Computed values

1. NO adsorbed on Ru(0001) precovered with 1.3 cod per nm², 1.59 nm² cell, cod: 1,5-cyclooctadiene: rev-vdW-DF2 (remark: this method missed its lab check on clean surfaces) chemisorption or physisorption energy (negative if bound) -3.01 eV
2. Rh(hfac)(CO)2 adsorbed on Rh(211) precovered with 5.6 CO per nm², 1.78 nm² cell, hfac: hexafluoroacetylacetonate: r2SCAN+rVV10//rev-vdW-DF2 (remark: the same calculation in rev-vdW-DF2 missed its lab check on clean surfaces; the slab's lower magnetic state isn't used) chemisorption or physisorption energy (negative if bound) -3.32 eV
3. Si3H8 adsorbed on Si-terminated CoSi2(111) precovered with 1.8 PF3 per nm², 1.12 nm² cell: r2SCAN+rVV10//rev-vdW-DF2 (remark: the same calculation in rev-vdW-DF2 missed its lab check on clean surfaces) chemisorption or physisorption energy (negative if bound) -0.58 eV, change in E_ads with respect to the pristine surface (positive = less strongly bound) -0.08 eV
4. HCOOH adsorbate on a hydroxylated monoclinic HfO2(001) surface with a bridging OH coverage of 7.6 per nm², intact molecule, surface coverage 0.95 nm^-2: r2SCAN+rVV10 (remark: not checked against measurements; at best metastable, as a reacted form is lower in r2SCAN+rVV10) E_slab+ads − E_slab − E_ads,free -1.29 eV
5. ScBr3 adsorbed on Al/Sc-terminated Al3Sc(111) precovered with 10.3 H per nm², 1.16 nm² cell: rev-vdW-DF2 (remark: this method missed its lab check on clean surfaces) chemisorption or physisorption energy (negative if bound) -2.58 eV, change in E_ads with respect to the pristine surface (positive = less strongly bound) 0.63 eV
6. HCl adsorbed on Al/Co-terminated CoAl(110) precovered with 7.7 Cl per nm², 0.91 nm² cell: r2SCAN+rVV10//rev-vdW-DF2 (remark: the same calculation in rev-vdW-DF2 missed its lab check on clean surfaces; the slab's lower magnetic state isn't used) chemisorption or physisorption energy (negative if bound) -0.23 eV, change in E_ads with respect to the pristine surface (positive = less strongly bound) 0.03 eV
7. Al(CH3CH(CH2)CH3)3 adsorbed on Al-terminated θ-CuAl2(001) precovered with 5.5 I per nm², supercell area of 1.83 nm²: RPBE//rev-vdW-DF2 (remark: the same calculation in rev-vdW-DF2 missed its lab check on clean surfaces; it may split as it lands; the search may have missed a lower arrangement of the layer) chemisorption or physisorption energy (negative if bound) 0.66 eV
8. CH3CHNCH3 surface species on a NiAl(100) slab with aluminum termination: RPBE//rev-vdW-DF2 (remark: the same calculation in rev-vdW-DF2 missed its lab check) chemisorption or physisorption energy (negative if bound) -1.40 eV, formation energy relative to CH4(g), NH3(g) and H2(g) 2.40 eV